crystal & symmetry & system & theory & electronic contribution to the dielectric constant as entered in AMSET \\
\hline
tetragonal Sr$_4$As$_2$O & #139 & - & perturbation theory (r2SCAN) & 6.7 \\
monoclinic La$_2$PbTe$_4$ & #12 & - & perturbation theory (r2SCAN) & 9.0 \\
orthorhombic GaCdSbS & #31 & temperature: 300, bands: hse06, carriers: holes, doping: 19 & perturbation theory (r2SCAN) & 9.2 \\
trigonal Th$_2$N$_2$S & #164 & - & perturbation theory (r2SCAN) & 7.1 \\
orthorhombic ZnMg$_2$S$_3$ & #36 & temperature: 600, bands: hse06, carriers: electrons, doping: 19 & perturbation theory (r2SCAN) & 4.2 \\
MgZnTeSe & P3m1 & temperature: 900, bands: hse06, carriers: electrons, doping: 19 & perturbation theory (r2SCAN) & 5.8 \\
trigonal Mg$_2$SrP$_2$ & #164 & - & perturbation theory (r2SCAN) & 6.8 \\
tetragonal Al$_2$TeS$_2$ & #109 & - & perturbation theory (r2SCAN) & 5.2 \\
monoclinic TaCuO$_3$ & #12 & temperature: 300, bands: hse06, carriers: electrons, doping: 19 & perturbation theory (r2SCAN+U) & 4.6 \\
rhombohedral Bi$_4$Te$_3$S$_3$ & #160 & - & perturbation theory (r2SCAN) & 16.2 \\
Rb2TeS & Pnma & - & perturbation theory (r2SCAN) & 4.2 \\
Sn2Se3 & Pnma & temperature: 300, bands: hse06, carriers: electrons, doping: 19 & perturbation theory (r2SCAN) & 11.7 \\